## BaMgSi in Pnma
PBEsol results
shear modulus (Hill average): 25.17 GPa
Young's modulus (Hill average): 61.98 GPa
Poisson's ratio (Hill average): 0.232
longitudinal speed of sound in a polycrystal: 4.293 km/s
transverse speed of sound in a polycrystal: 2.538 km/s
elastic Debye temperature: 279.4 K

## SrCa5Ir2O12 in P1
mTASK results
net moment: 0.30 μB per atom

## Hf2Ti2CrN4 in Cm
LDA results
net moment: 0.05 μB per atom

## AgCd2GaS4 in Pmn21, substitutional Au on the Ag site (AuAg), on 1 of 4 sublattice sites
r²SCAN+rVV10 results
remark: doubtful: it includes the strain energy of another functional's geometry
substitution energy: 0.72 eV

## Mg2YAg in F-43m
LDA results
density of states within about 0.4 eV of the Fermi level: 0.592 states/eV per atom

## SrScCuTe3 in Cmcm
PBEsol results
volume: 26.7 Å³ per atom

## MgZn5S5Te in P3m1, neutral Zn-on-Mg antisite defect (ZnMg), 48-atom simulation cell, with respect to the elemental phases
HSE06 results
defect formation energy: 1.14 eV

## BaCuSi(001) slab in P213, slab thickness = 13.1 Å
OFR2 results
work function: 2.81 eV

## TaCrGe in P-62m
r2SCAN results
lowest optical phonon at the zone centre (negative if imaginary): 87.25 cm⁻¹

## ZrPt2S2Se4 in P3m1, substitutional As on the S site (AsS) (next to 3 Pt), 12.5% As doping
r²SCAN+D3(BJ) results
lattice constant a: 3.700 Å
lattice constant c: 16.36 Å
mean distance from the doped site to its 3 nearest neighbours: 2.496 Å
change in volume per atom: -0.193 %

## CaLa3Pt2Si2 in Pm
PBEsol results
bulk modulus: 74 GPa

## Ba4Si3GeN8 in P-4
HSE06 results
calculated band gap: 3.35 eV

## Au4Ag3 in Immm, (110) surface, 11.7 Å film
MS-PBEl results
remark: doubtful: it includes the strain energy of another functional's geometry
surface energy: 0.85 J/m²

## K2Zn3O4 in C2/c, substitutional S on the O site (SO) (site 1 of 2), on 1 of 16 sublattice sites
DD-PBE0 results
calculated widest gap near the Fermi level: 4.147 eV
calculated gap between filled and empty levels: 4.147 eV

## VOF2 in Imm2, two-dimensional (2D) nanosheet, 3 ML
rev-vdW-DF2 results
ionization potential: 6.74 eV

## BaSrPtO3 in C2/m
MACE-MPA-0 (machine-learned potential) results
lowest optical phonon at the zone centre (negative if imaginary): 69.56 cm⁻¹

## Zr3AlN in Cmcm, substitutional W on the Zr site (WZr) (15-fold site), on 1 of 18 sublattice sites
SOGGA results
substitution energy: 1.66 eV

## Ga3AlPN2As in Pm
LDA results
energy of formation: -0.47 eV per atom

## MgLa2(110) slab in P4/mmm, slab thickness = 5.3 Å
SG4 results
density of states within about 0.2 eV of the Fermi level: 1.741 states/eV per atom

## Cs3Bi3S3TeSe2 in Cm
TASK results
remark: doubtful
hole mass (harmonic mean over directions): 0.942 m_e

## Nb2Ni3Si in R-3m, neutral Ni-on-Nb antisite, 24-atom cell, from the pure elements
r2SCAN results
defect formation energy: 0.17 eV

## FeB(100) slab in Cmcm, slab thickness = 7.1 Å
HSE06 results
density of states within about 0.2 eV of the Fermi level: 0.212 states/eV per atom
spin polarisation near the Fermi level: -7.21 %
largest spin moment on one atom: 2.719 μB

## RhPtPd6 in P4/mmm, neutral Pd vacancy (next to 8 Pd and 4 Pt), 32-atom cell, from the pure elements
AM05 results
remark: doubtful: it includes the strain energy of another functional's geometry
defect formation energy: 1.71 eV

## Zr6GaSb2 in P-62m
rSCAN results
density of states within about 0.4 eV of the Fermi level: 0.430 states/eV per atom